Simulation summary

Crystal & Space group & System & Functional & Remark & Result & experiment \\
\hline
CuHg2BS4 & I-4 & - & r2SCAN & - & lattice constant a 5.499 angstrom; c 10.19 angstrom; mass density 6.506 g/cm³; ⟨d$_{NN}$⟩ 2.147 angstrom; mean nearest-neighbour distance of S 1.942 angstrom & - \\
Mn & Im-3m & - & r2SCAN & - & mass density 8.688 g/cm³; ⟨d$_{NN}$⟩ 2.389 angstrom; lattice constant a 2.759 angstrom; average distance between Mn and its 8 nearest neighbours 2.389 angstrom & Mn (bcc): density = 7.47 g/cm³ \\
CsSnClBr2 & Amm2 & - & r2SCAN & - & m$_{e}$* 0.09 m_e & - \\
cesium manganese tribromide (CsMnBr$_{3}$) & P6$_{3}$/mmc, #194 & - & LDA & not the ground state & maximum local spin moment 4.700 Bohr magnetons & ordered moment = 3.5 μB (CsNiCl3 type, for Mn, 4.5 K) \\
Mg$_{3}$ZnSe$_{2}$S$_{2}$ & Pm, #6 & (2,2) superlattice & GW (G0W0 from PBEsol) & - & computed energy band gap 3.64 eV & - \\
Li$_{2}$MnBr$_{2}$Cl$_{2}$ & Cmmm, #65 & (1,1) superlattice & HSE06 & - & maximum local spin moment 4.597 Bohr magnetons & - \\
delafossite copper scandium oxide & R-3m, #166 & - & HSE06 & - & onset energy of strong light absorption (abs. coeff. 10/μm) 3.783 eV; reflectance (589 nm) 14.97 %; refractive index at 589 nm 2.262; extinction coefficient at 589 nm 0.000; refractive index at 193 nm 1.561; extinction coefficient at 193 nm 0.914 & - \\
chalcopyrite zinc silicon phosphide & - & - & HLE17 & - & direction-averaged hole mass m$_{h}$ (harmonic mean) 0.383 m_e & hole mass = 0.4 m_e \\
ZrAuGa & P63/mmc & - & PBEsol & - & electronic DOS in a window of about ±0.4 eV centered on the Fermi energy 0.641 states/eV per atom; Voigt–Reuss–Hill shear modulus 62.80 GPa; E$_{Hill}$ 164.0 GPa; single-crystal elastic constant C11 272.6 GPa; single-crystal elastic constant C12 105.8 GPa; single-crystal elastic constant C13 100.2 GPa & - \\
Ta2Rh2CuAu & P4mm & 1 + 1 superlattice & r2SCAN & - & atomic volume 15.5 Å^3/atom & - \\
ZnCd$_{5}$Se$_{2}$Te$_{4}$ & P3m1, #156 & - & PET-OMat-S+D3(BJ) (machine-learned potential) & - & atomic volume 31.6 Å^3/atom & - \\
Nb$_{2}$Fe$_{3}$Pt$_{3}$ & Pmmm, #47 & - & PBEsol & - & net spin moment 0.44 μ_B/atom & - \\
KNaIn$_{2}$As$_{2}$ & Cm, #8 & (1,1) superlattice & MS0 & - & direction-averaged hole mass m$_{h}$ (harmonic mean) 0.670 m_e & - \\
AgCuAl$_{2}$Se$_{2}$Te$_{2}$ & C2, #5 & - & HSE06 & - & atomic volume 26.2 Å^3/atom & - \\
Sr4AgAuO4F2 & C2/m & - & HLE17 & - & m$_{e}$* 1.01 m_e & - \\
La$_{2}$VWN$_{4}$ & Pmmm, #47 & (3,3) superlattice & PET-OMat-S (machine-learned potential) & - & atomic volume 14.1 Å^3/atom & - \\